Relaxed structures from a DFT study of these cases:
- C on O's site with added H near the interface of amorphous HfO2 on amorphous InGaZn4O7
- C on O's site near the interface of amorphous HfO2 on amorphous InGaZn4O7

They can include metastable forms and reference structures, such as a clean host or a free molecule. Learned potentials proposed many of the starting structures, and made any amorphous part.

A periodic cell (CGa11HHf40In11O156Zn44, charge +3), relaxed in r2SCAN:
264
Lattice="11 0 0 0 11 0 0 0 26.5684" pbc="T T T"
O 4.446 8.665 0.07
O 2.988 6.512 0.622
O 10.989 7.176 0.588
In 1.508 2.614 0.819
O 6.813 8.999 0.874
O 9.725 9.537 0.931
Zn 0.107 10.878 1.002
Zn 7.344 7.136 1.1
O 1.899 10.058 1.14
O 6.162 5.574 1.302
Zn 2.855 8.426 1.303
O 5.228 0.024 1.507
Zn 5.902 1.859 1.482
O 1.343 4.552 1.474
In 7.983 10.553 1.595
Zn 4.392 5.982 1.92
Zn 3.338 0.112 1.995
O 10.872 1.626 2.002
Zn 10.151 7.956 2.201
O 7.789 1.485 2.301
O 2.635 1.892 2.438
Zn 5.546 9.182 2.41
O 8.934 4.153 2.594
Zn 6.972 4.395 2.604
Ga 9.303 2.387 2.734
O 5.453 3.245 2.754
O 8.401 7.265 2.792
O 4.25 7.838 2.754
Zn 1.427 5.166 3.258
O 3.412 5.457 3.599
O 7.014 9.957 3.572
Zn 0.976 1.834 3.678
O 0.068 6.475 3.677
In 3.683 3.224 3.761
O 10.248 9.139 3.938
O 3.898 10.528 3.868
In 9.049 5.691 4.081
Zn 5.673 0.172 4.339
Ga 3.621 7.167 4.384
Zn 8.178 8.674 4.431
O 9.903 1.862 4.484
O 1.672 3.506 4.464
O 2.134 8.336 4.506
O 7.123 4.833 4.559
Zn 10.09 10.93 4.658
Ga 0.371 7.896 4.809
O 1.22 0.3 5.043
O 4.911 1.968 5.043
Ga 2.673 10.035 5.076
Zn 6.297 3.272 5.195
O 8.165 7.175 5.681
O 4.846 7.261 5.769
O 9.931 4.893 5.865
Zn 6.483 6.117 5.905
Zn 0.922 4.57 5.983
O 8.819 10.373 6.031
Zn 9.42 3.011 6.054
O 2.084 6.021 6.385
O 5.89 10.755 6.354
Ga 1.101 1.295 6.619
O 5.24 4.514 6.615
O 10.947 7.882 6.588
O 7.61 2.362 6.654
Ga 7.564 0.447 6.816
Zn 4.567 1.203 6.766
Zn 5.231 8.912 6.832
O 3.259 9.54 6.778
O 0.294 2.885 6.973
Zn 3.865 5.757 7.047
In 9.345 6.474 7.31
Zn 10.026 9.494 7.306
O 2.76 1.121 7.417
O 0.105 0.133 7.682
Zn 1.702 7.427 7.694
O 7.537 5.367 8.034
In 6.311 3.646 8.164
O 6.217 8.212 8.383
Ga 2.579 10.348 8.351
O 7.615 0.171 8.631
O 5.136 1.965 8.555
O 10.592 5.496 8.714
O 3.498 6.745 8.734
O 9.311 8.316 8.738
Zn 0.404 3.738 8.774
O 1.466 8.943 8.897
Zn 3.22 2.232 9.25
O 2.245 3.856 9.338
Ga 0.163 0.807 9.396
O 4.151 10.161 9.482
Zn 5.741 0.421 9.564
Zn 4.513 8.204 9.613
In 6.673 6.334 9.653
O 1.94 0.667 9.782
O 10.264 2.369 9.791
In 7.639 9.224 9.781
Zn 8.474 1.233 10.046
O 5.351 4.652 10.029
In 10.851 8.853 10.297
In 3.227 5.394 10.352
O 10.012 10.804 10.381
Ga 10.246 5.821 10.464
O 8.406 6.009 10.904
O 6.176 7.939 10.91
O 7.35 2.82 11.026
O 0.491 7.021 11.046
O 6.985 10.96 11.021
O 3.931 1.86 11.226
In 3.189 10.796 11.326
Zn 5.398 3.222 11.497
O 3.699 7.168 11.508
O 8.931 8.789 11.501
H 7.637 2.191 11.738
O 10.485 4.43 11.693
Zn 10.615 2.471 11.786
Zn 8.459 4.318 11.848
O 1.449 9.75 11.9
Zn 2.011 7.897 12.07
O 2.448 4.665 12.237
Zn 2.55 2.695 12.324
Zn 9.266 10.546 12.267
O 4.582 9.681 12.426
Ga 5.106 7.855 12.546
O 9.022 1.484 12.555
Zn 8.23 7.348 12.556
Zn 6.378 10.592 12.789
O 0.947 1.735 12.952
Zn 0.658 5.374 13.046
O 5.195 3.841 13.341
O 6.491 6.905 13.402
O 8.246 4.071 13.716
O 1.447 7.102 13.727
Zn 1.029 10.762 13.677
O 5.257 0.749 13.881
Zn 3.494 4.792 13.901
O 9.529 6.647 13.859
O 10.189 9.911 13.915
Zn 6.486 5.005 14.104
Ga 8.519 2.281 14.184
O 7.243 9.513 14.196
O 2.892 2.839 14.331
Zn 10.774 8.036 14.292
Zn 4.206 10.165 14.426
O 10.994 4.304 14.612
O 4.561 8.109 14.568
O 2.362 9.697 14.722
Hf 4.748 2.284 15.095
Hf 0.983 2.574 15.075
C 6.934 1.613 15.183
Hf 9.327 5.262 15.348
Hf 2.61 7.712 15.361
Hf 8.833 10.179 15.394
O 1.137 0.691 15.545
O 9.777 1.82 15.508
O 3.034 5.723 15.515
Hf 6.525 7.844 15.502
O 7.309 5.929 15.648
O 7.304 0.688 16.054
O 5.072 4.001 16.137
O 0.692 8.026 16.11
O 8.517 8.337 16.108
O 8.237 3.808 16.338
O 4.53 0.985 16.538
O 10.265 10.02 16.728
O 1.852 3.276 16.784
O 5.889 9.255 16.897
Hf 1.412 10.269 16.926
O 5.428 6.701 17.012
O 9.873 6.026 17.121
O 2.978 8.816 17.111
Hf 3.359 4.71 17.287
Hf 8.917 2.211 17.468
Hf 6.66 4.818 17.452
Hf 10.227 7.992 17.545
Hf 5.824 0.162 17.759
O 2.061 0.679 18.137
O 10.308 3.532 18.206
Hf 4.516 8.007 18.188
O 10.392 1.037 18.32
O 3.025 6.362 18.4
O 7.34 3.068 18.458
O 7.768 0.513 18.559
Hf 1.038 2.293 18.568
O 4.938 4.381 18.58
O 0.487 9.344 18.69
O 7.745 5.979 18.779
O 8.824 8.726 18.883
O 4.782 9.963 19.008
O 2.386 3.906 19.18
O 0.244 6.774 19.23
O 5.252 1.575 19.314
Hf 9.624 5.211 19.254
Hf 9.464 10.641 19.549
O 5.652 7.505 19.836
Hf 4.248 3.329 20.162
Hf 1.841 5.735 20.172
Hf 7.714 7.729 20.262
Hf 7.256 2.142 20.385
O 8.697 3.783 20.501
Hf 1.18 8.921 20.495
Hf 4.45 0.058 20.641
O 0.729 2.07 20.551
O 9.042 1.24 20.715
O 2.751 7.611 20.739
O 2.488 10.417 20.695
O 0.011 4.726 20.783
O 9.045 6.485 20.969
O 10.922 10.444 21.062
O 3.438 1.756 21.24
O 5.95 3.535 21.157
O 8.403 9.6 21.22
O 3.556 4.989 21.267
O 6.323 0.537 21.379
Hf 10.093 2.816 21.584
Hf 4.761 7.443 21.709
Hf 1.657 0.85 21.949
O 4.819 9.511 21.913
O 0.029 8.012 22.058
O 6.807 8.012 22.139
O 1.438 5.935 22.372
Hf 10.229 5.963 22.542
O 7.864 2.57 22.656
O 5.79 5.951 22.659
Hf 6.757 10.046 22.664
O 1.701 3.14 22.88
Hf 10.042 9.921 22.92
O 10.854 1.195 22.973
Hf 6.587 4.142 23.029
O 1.52 9.777 23.072
O 10.327 3.994 23.241
Hf 2.9 4.588 23.192
O 3.649 7.449 23.398
O 8.313 5.527 23.48
Hf 1.611 7.728 23.482
O 8.386 10.936 23.539
O 4.65 3.534 23.651
O 8.933 8.309 23.774
O 2.459 0.969 23.856
Hf 7.176 7.144 24.113
O 5.775 0.688 24.24
Hf 0.516 2.512 24.529
O 0.001 6.779 24.508
O 6.181 8.968 24.471
Hf 7.796 1.53 24.64
O 2.481 5.751 24.816
Hf 4.12 1.925 24.889
O 10.78 9.797 24.871
O 7.208 3.597 24.994
Zn 9.157 4.192 24.96
Hf 1.888 10.461 25.145
O 9.563 2.156 25.152
O 5.669 6.157 25.249
O 2.151 8.424 25.317
Hf 3.973 7.184 25.45
O 2.42 3.035 25.503
Hf 9.891 8.163 25.688
O 3.738 0.103 25.829
O 0.008 4.171 25.767
O 8.235 7.052 25.924
Hf 5.634 10.237 26.023
O 0.851 1.002 26.063
O 7.356 0.407 26.293
Zn 5.926 4.436 26.251
Hf 1.122 5.72 26.397
O 5.091 2.68 26.461

A periodic cell (CGa11HHf40In11O156Zn44, charge +4, net moment 1 μB), relaxed in r2SCAN:
264
Lattice="11 0 0 0 11 0 0 0 26.5684" pbc="T T T"
O 4.406 8.596 0.201
O 10.98 7.119 0.533
O 2.984 6.464 0.649
O 9.741 9.494 0.834
In 1.477 2.512 0.859
O 6.766 8.966 0.973
Zn 0.177 10.783 1.035
Zn 7.346 7.116 1.105
O 6.177 5.543 1.289
O 1.887 9.968 1.43
O 5.187 0 1.549
Zn 5.921 1.817 1.516
O 1.301 4.473 1.49
Zn 2.847 8.348 1.454
In 8.013 10.502 1.577
O 10.893 1.551 2.016
Zn 4.436 6.009 1.968
Zn 3.326 0.053 2.163
O 7.846 1.453 2.219
Zn 10.189 7.933 2.157
O 2.656 1.864 2.481
O 8.973 4.141 2.588
Zn 7.013 4.399 2.603
Zn 5.532 9.154 2.551
Ga 9.332 2.37 2.717
O 5.534 3.196 2.806
O 8.443 7.257 2.769
O 4.244 7.791 2.893
Zn 1.477 5.167 3.236
O 3.462 5.4 3.588
O 0.127 6.531 3.634
O 7.048 9.984 3.604
Zn 0.994 1.825 3.72
In 3.726 3.202 3.772
O 10.23 9.189 3.911
O 3.979 10.531 4.011
In 9.115 5.699 4.065
Zn 5.751 0.18 4.447
Zn 8.212 8.672 4.391
O 9.929 1.891 4.476
O 1.709 3.507 4.453
Ga 3.534 7.075 4.542
O 2.15 8.416 4.525
O 7.193 4.862 4.558
Zn 10.093 10.962 4.687
Ga 0.387 7.974 4.768
O 1.257 0.317 5.119
O 4.978 1.967 5.096
Zn 6.341 3.3 5.168
Ga 2.715 10.051 5.189
O 8.244 7.224 5.668
O 4.927 7.306 5.817
Zn 1.022 4.661 5.912
O 10.025 4.97 5.862
Zn 6.557 6.157 5.902
Zn 9.502 3.073 6.037
O 2.259 6.162 6.077
O 8.882 10.466 6.121
O 5.95 10.756 6.477
O 5.286 4.513 6.57
O 0.043 7.977 6.581
Ga 1.164 1.347 6.67
O 7.696 2.43 6.693
Zn 4.646 1.258 6.842
Ga 7.617 0.517 6.908
O 0.377 2.965 6.917
Zn 5.258 8.922 6.898
O 3.229 9.495 6.925
Zn 3.912 5.724 7.011
In 9.428 6.572 7.307
Zn 10.137 9.598 7.353
O 2.825 1.129 7.478
Zn 1.845 7.665 7.54
O 0.135 0.27 7.783
O 7.561 5.529 7.968
In 6.401 3.741 8.129
O 3.423 6.815 8.547
Ga 2.61 10.459 8.52
O 5.247 2.047 8.576
O 7.656 0.328 8.748
Zn 0.493 3.866 8.675
O 10.71 5.627 8.7
O 6.145 8.311 8.694
O 9.331 8.451 8.747
O 2.381 3.961 9.028
O 1.462 9.061 8.973
Zn 3.272 2.3 9.258
Ga 0.266 0.968 9.487
Zn 4.29 8.304 9.519
In 6.79 6.442 9.692
O 4.147 10.26 9.678
Zn 5.721 0.585 9.766
Zn 8.633 1.558 9.849
O 10.392 2.577 9.778
In 7.698 9.399 9.813
O 2.004 0.776 9.921
O 5.45 4.767 9.952
In 3.285 5.43 10.169
In 10.848 9.049 10.36
O 10.041 0.072 10.489
Ga 10.375 5.926 10.457
O 8.546 6.083 10.846
O 7.54 2.891 10.952
O 4.028 2 11.112
O 0.449 7.221 11.131
O 3.641 7.33 11.158
O 6.838 10.871 11.18
Zn 5.536 3.268 11.311
O 6.525 7.684 11.397
O 8.974 9.035 11.493
In 3.297 10.968 11.619
H 7.851 2.335 11.744
O 10.58 4.575 11.744
Zn 10.632 2.628 11.817
Zn 8.528 4.476 11.91
O 2.736 4.742 12.047
Zn 2.022 7.986 12.072
O 1.515 9.884 12.089
Zn 2.664 2.831 12.346
Zn 9.237 10.851 12.334
Ga 4.981 7.611 12.395
Zn 8.334 7.52 12.518
O 9.031 1.81 12.727
O 4.529 9.404 12.706
Zn 6.439 9.871 12.726
O 0.989 1.938 12.968
O 5.429 3.438 13.211
Zn 0.347 5.617 13.236
O 3.778 0.763 13.627
O 9.681 6.749 13.734
O 1.664 7.061 13.733
O 8.167 4.4 13.768
Zn 3.337 5.333 13.764
O 5.144 6.489 13.823
Zn 0.875 10.88 13.767
O 9.996 9.951 13.935
O 7.249 8.59 13.993
Zn 6.24 4.854 14.227
Zn 10.956 8.199 14.237
O 7.258 0.228 14.341
Ga 8.604 2.715 14.411
O 2.84 3.267 14.377
C 6.953 1.391 14.461
Zn 3.695 10.075 14.498
Hf 4.615 2.319 14.679
O 10.791 4.447 14.777
Hf 0.907 2.735 14.999
O 1.772 9.492 15.055
O 4.255 8.51 15.429
O 1.185 0.844 15.523
Hf 9.196 5.654 15.504
Hf 8.622 9.571 15.468
O 9.845 1.997 15.57
O 3.024 5.746 15.614
Hf 6.076 7.741 15.596
O 7.066 5.905 15.694
Hf 2.337 7.617 15.765
O 5.065 3.929 16.012
O 8.758 7.712 16.045
O 0.381 7.295 16.082
O 5.147 1.047 16.175
O 8.196 3.8 16.307
O 6.747 9.562 16.454
O 10.224 9.713 16.603
O 1.734 3.297 16.795
Hf 1.193 10.467 17.02
Hf 3.327 4.525 17.151
O 5.294 6.812 17.289
Hf 9.051 2.252 17.478
Hf 6.577 4.805 17.482
O 9.694 5.814 17.537
O 2.482 8.756 17.525
Hf 5.999 0.115 17.614
Hf 10.273 7.791 17.699
O 10.634 0.885 18.046
O 7.949 0.56 18.08
O 2.296 0.75 18.067
O 2.838 6.15 18.274
Hf 1.13 2.256 18.545
O 10.312 3.376 18.522
O 4.904 4.231 18.5
Hf 4.071 7.816 18.547
O 7.647 3.325 18.68
O 8.666 8.687 18.711
O 4.844 9.854 18.667
O 0.225 9.46 18.773
O 7.461 5.981 18.908
O 5.418 1.517 19.22
O 2.406 3.803 19.201
Hf 9.148 4.907 19.416
O 0.494 7.051 19.39
Hf 9.533 10.528 19.446
O 5.611 7.598 19.895
Hf 4.237 3.265 20.148
Hf 1.807 5.628 20.129
Hf 7.674 7.767 20.235
O 2.961 7.572 20.444
Hf 1.156 8.782 20.43
O 2.518 10.295 20.448
Hf 4.461 10.94 20.381
O 9.12 1.296 20.456
O 0.898 1.977 20.528
Hf 7.237 2.092 20.559
O 10.941 4.713 20.703
O 9.016 6.468 20.906
O 8.575 3.754 21.01
O 8.648 9.5 21.048
O 5.909 3.537 21.146
O 0.008 10.418 21.065
O 6.373 0.303 21.194
O 3.528 1.587 21.155
O 3.583 4.977 21.178
Hf 10.297 2.736 21.517
Hf 4.788 7.481 21.748
Hf 1.738 0.632 21.868
O 4.651 9.556 21.899
O 0.016 8.017 22.076
O 6.78 8.178 22.166
O 1.444 5.991 22.268
Hf 10.213 5.901 22.493
O 5.872 5.97 22.607
O 7.5 2.273 22.708
Hf 9.891 9.823 22.777
O 10.929 1.215 22.861
Hf 6.408 10.162 22.873
O 1.812 3.302 22.95
Hf 6.639 4.115 23.022
O 1.808 9.707 22.966
O 10.363 3.924 23.184
Hf 3.024 4.738 23.16
O 3.569 7.248 23.339
O 8.325 5.48 23.489
Hf 1.543 7.713 23.523
O 8.266 10.817 23.487
O 4.689 3.558 23.687
O 8.91 8.215 23.727
O 2.409 1.022 23.805
Hf 7.156 7.129 24.075
O 5.69 0.563 24.223
Hf 0.607 2.476 24.472
O 10.969 6.685 24.475
O 5.945 8.835 24.544
O 10.874 9.623 24.647
Hf 7.798 1.466 24.665
Hf 4.088 1.951 24.915
Zn 9.214 4.116 24.931
O 2.464 5.717 24.86
O 9.601 2.043 25.009
O 7.281 3.551 24.986
Hf 1.904 10.443 25.024
O 5.637 6.086 25.209
O 2.22 8.43 25.302
Hf 3.967 7.171 25.48
O 2.442 2.944 25.615
Hf 9.887 8.11 25.635
O 3.689 0.076 25.814
O 0.024 4.071 25.75
O 8.187 7.088 25.903
O 0.847 0.887 26.028
Zn 5.962 4.408 26.232
Hf 5.541 10.168 26.152
O 7.316 0.295 26.261
O 5.185 2.609 26.431
Hf 1.124 5.632 26.426

A periodic cell (CGa11HHf40In11O156Zn44, charge +4, net moment 1 μB), relaxed in r2SCAN:
264
Lattice="11 0 0 0 11 0 0 0 26.5684" pbc="T T T"
O 4.441 8.607 0.099
O 10.986 7.111 0.538
O 2.987 6.47 0.652
In 1.498 2.517 0.845
O 9.752 9.479 0.897
O 6.783 8.971 0.955
Zn 0.167 10.792 1.028
Zn 7.36 7.122 1.107
O 6.207 5.554 1.306
O 1.935 9.995 1.268
Zn 5.965 1.803 1.448
Zn 2.907 8.372 1.421
O 5.228 0.005 1.486
O 1.315 4.475 1.466
In 8.025 10.499 1.592
O 10.89 1.559 2.009
Zn 4.451 6.004 1.962
Zn 3.371 0.067 2.075
Zn 10.198 7.899 2.168
O 7.825 1.44 2.275
O 2.657 1.84 2.461
Zn 5.542 9.176 2.539
O 5.43 3.245 2.581
O 8.933 4.115 2.648
Ga 9.329 2.351 2.742
Zn 6.965 4.375 2.678
O 8.452 7.227 2.775
O 4.261 7.796 2.851
Zn 1.502 5.166 3.214
O 3.487 5.4 3.598
O 0.138 6.501 3.633
O 7.085 9.963 3.612
Zn 1.007 1.804 3.707
In 3.748 3.193 3.725
O 10.26 9.163 3.94
O 4.048 10.54 3.937
In 9.103 5.672 4.103
Zn 5.819 0.215 4.437
O 1.735 3.498 4.428
Zn 8.2 8.59 4.355
O 9.955 1.843 4.486
O 7.142 4.869 4.614
Ga 3.666 7.036 4.573
O 2.223 8.337 4.558
Zn 10.094 10.922 4.712
Ga 0.435 7.944 4.753
O 5.052 2.028 5.031
O 1.319 0.289 5.08
Ga 2.785 10.026 5.109
Zn 6.373 3.352 5.387
O 8.319 7.179 5.659
O 5.087 7.39 5.699
Zn 1.081 4.628 5.913
O 10.084 4.915 5.859
Zn 9.597 3.015 6.068
Zn 6.554 6.143 6.074
O 2.43 6.035 6.225
O 8.987 10.47 6.254
O 6.045 10.863 6.473
Ga 1.236 1.308 6.641
O 0.156 7.879 6.568
Zn 4.732 1.376 6.816
O 7.808 2.397 6.771
O 5.399 4.454 6.835
Zn 5.367 8.981 6.761
O 3.343 9.531 6.833
O 0.445 2.914 6.928
Ga 7.716 0.506 7.033
In 9.499 6.513 7.284
Zn 10.302 9.498 7.301
O 2.912 1.173 7.426
Zn 3.734 5.186 7.433
Zn 2.116 7.577 7.452
O 0.366 0.101 7.774
O 7.591 5.601 7.987
In 6.727 3.644 8.293
O 6.343 8.344 8.405
Ga 2.68 10.464 8.419
O 5.275 2.07 8.599
Zn 0.613 3.872 8.709
O 2.579 4.104 8.789
O 10.669 5.564 8.754
O 3.656 6.765 8.803
O 9.604 8.322 8.784
O 7.677 0.216 8.906
O 1.786 8.882 8.875
Zn 3.244 2.323 9.171
Zn 5.746 0.397 9.499
Ga 0.226 0.868 9.471
Zn 4.52 8.369 9.49
In 6.494 6.391 9.612
In 7.888 9.19 9.572
O 4.2 10.264 9.584
O 2.021 0.684 9.849
O 10.644 2.535 9.753
O 5.281 4.745 10.219
In 0.267 8.957 10.212
O 7.478 3.246 10.274
In 3.265 5.428 10.409
Ga 10.089 6.014 10.403
O 10.136 10.691 10.375
Zn 8.129 1.427 10.532
Zn 5.6 2.845 10.915
O 8.266 6.348 10.853
O 5.747 7.826 10.927
O 3.824 2.146 11.097
O 6.375 0.803 11.334
O 0.201 7.216 11.277
In 3.367 0.047 11.568
O 10.118 4.616 11.649
O 8.116 9.255 11.646
Zn 10.627 2.762 11.672
Zn 8.132 4.476 11.665
O 1.927 4.661 11.807
O 1.599 9.805 11.923
Zn 2.437 2.81 12.225
O 3.483 6.748 12.211
Zn 9.476 10.636 12.206
O 9.065 1.602 12.271
Zn 1.973 7.981 12.272
Zn 6.519 10.198 12.449
Zn 8.02 7.445 12.572
O 4.634 9.65 12.575
Ga 4.957 7.77 12.653
O 0.773 1.879 12.959
Zn 0.077 5.682 12.983
O 6.306 6.779 13.503
O 7.966 4.2 13.575
Zn 2.676 5.373 13.584
O 3.393 0.879 13.661
Zn 1.121 10.915 13.689
O 5.611 2.6 13.829
O 9.41 6.786 13.828
O 1.309 7.075 13.831
C 6.504 1.733 13.942
Ga 8.402 2.385 13.871
O 10.149 9.993 13.866
O 2.598 3.419 14.069
H 6.15 0.719 14.186
O 7.069 9.463 14.241
Zn 6.223 4.825 14.386
Zn 10.712 8.163 14.364
Zn 4.037 10.209 14.542
O 10.827 4.477 14.613
O 4.425 8.204 14.746
Hf 0.748 2.698 14.867
O 2.091 9.668 14.89
O 9.666 1.94 15.165
Hf 3.839 2.252 15.22
Hf 9.179 5.381 15.378
Hf 8.682 10.173 15.352
O 2.904 5.786 15.505
Hf 2.514 7.747 15.544
Hf 6.395 7.822 15.513
O 1.129 0.904 15.589
O 7.207 5.951 15.746
O 4.979 3.935 15.833
O 4.659 0.654 16.144
O 8.446 8.313 16.107
O 8.175 3.821 16.24
O 0.58 7.978 16.192
O 7.582 0.605 16.29
O 2.306 3.088 16.542
O 10.198 10.056 16.618
Hf 1.28 10.312 16.879
O 5.215 6.562 17.012
O 5.9 9.115 16.995
Hf 8.797 2.097 17.211
Hf 3.42 4.8 17.186
O 9.783 6.059 17.156
O 2.864 8.841 17.258
Hf 6.663 4.774 17.477
Hf 10.079 8.049 17.524
Hf 5.906 0.088 17.648
O 10.4 3.56 17.958
O 1.997 0.682 18.099
Hf 4.465 7.981 18.231
O 10.24 1.081 18.275
O 7.32 2.939 18.323
O 4.937 4.252 18.449
O 2.974 6.357 18.41
Hf 0.988 2.3 18.514
O 0.285 9.439 18.67
O 7.635 0.408 18.821
O 7.709 5.859 18.79
O 8.703 8.716 18.902
O 4.812 9.928 18.964
O 2.352 3.885 19.051
O 5.168 1.512 19.178
Hf 9.647 5.121 19.18
O 0.268 6.861 19.283
Hf 9.428 10.623 19.554
O 5.648 7.439 19.83
Hf 4.216 3.245 20.064
Hf 1.845 5.703 20.114
Hf 7.263 2.022 20.273
O 8.726 3.642 20.331
Hf 7.693 7.682 20.302
Hf 1.11 8.819 20.381
O 0.699 2.016 20.488
Hf 4.412 0.006 20.555
O 2.452 10.331 20.582
O 0.015 4.671 20.696
O 2.754 7.592 20.71
O 9.025 1.141 20.816
O 9.019 6.395 20.959
O 5.937 3.437 21.061
O 10.934 10.386 21.061
O 3.38 1.703 21.154
O 3.562 4.945 21.162
O 8.411 9.534 21.269
O 6.252 0.521 21.364
Hf 10.068 2.753 21.555
Hf 4.732 7.426 21.683
Hf 1.631 0.736 21.86
O 4.76 9.481 21.898
O 0.018 7.996 22.028
O 6.757 8.006 22.15
O 1.429 5.92 22.32
Hf 10.252 5.934 22.51
O 5.809 5.896 22.591
O 7.907 2.57 22.653
Hf 6.678 10.05 22.674
O 10.885 1.185 22.944
O 1.781 3.211 22.947
Hf 6.553 4.071 22.934
Hf 9.972 9.853 22.857
O 1.618 9.748 23.033
Hf 2.977 4.665 23.133
O 10.358 3.966 23.172
O 3.625 7.261 23.368
Hf 1.607 7.718 23.433
O 8.308 5.439 23.514
O 8.357 10.882 23.548
O 4.664 3.482 23.604
O 8.927 8.213 23.731
O 2.445 0.967 23.79
Hf 7.154 7.101 24.095
O 5.789 0.632 24.19
Hf 0.596 2.475 24.492
O 0.019 6.735 24.458
O 6.151 8.918 24.481
Hf 7.773 1.46 24.642
Hf 4.1 1.866 24.804
Zn 9.166 4.112 24.845
O 10.798 9.704 24.78
O 2.503 5.647 24.856
O 7.185 3.536 24.981
O 9.557 2.165 25.095
Hf 1.889 10.421 25.061
O 5.65 6.109 25.224
O 2.191 8.395 25.263
Hf 3.941 7.132 25.474
O 2.485 2.897 25.597
Hf 9.9 8.101 25.643
O 0.038 4.106 25.706
O 3.741 0.048 25.761
O 8.203 7.06 25.91
O 0.831 0.916 26.022
Hf 5.615 10.165 26.059
O 7.366 0.338 26.282
Zn 5.97 4.449 26.261
O 5.259 2.627 26.352
Hf 1.134 5.642 26.401
